Task: estimate the PBEsol result for luzonite Cu$_3$AsS$_4$.
Answer: bulk modulus 85 GPa

Task: estimate the LDA result for VCr (Pm-3m).
Answer: bulk modulus 255 GPa

Task: estimate the HSE06 result for RuCaN (P4$_2$/mmc).
Answer: bulk modulus 132 GPa

Q: What does PBEsol give for Cs$_2$H$_2$S (C2/c)?
A: The bulk modulus is 17 GPa.

Task: estimate the HSE06 result for Ti$_3$N (P6$_3$22).
Answer: bulk modulus 181 GPa

Q: What does SevenNet-0 (machine-learned potential) give for CaCd3Zn (I4mm)?
A: The bulk modulus is 40 GPa.

Q: What does PBEsol give for W$_3$V$_2$CN$_4$ (P3m1)?
A: The bulk modulus is 382 GPa.

Task: estimate the PBEsol result for ZnHg$_3$S$_3$Te (R3m).
Answer: bulk modulus 56 GPa

Q: What does PET-OMAD-S+D3(BJ) (machine-learned potential) give for AlGaCu$_2$Te$_4$ (I-42m)?
A: The bulk modulus is 60 GPa.

Q: What does PBEsol give for K2NaRhH6 (P-3m1)?
A: The bulk modulus is 14 GPa.

Task: estimate the PBEsol result for TaWGe$_2$Si$_2$ (Cm).
Answer: bulk modulus 193 GPa

Q: What does PBEsol give for HgGeSb2 (R-3m)?
A: The bulk modulus is 65 GPa.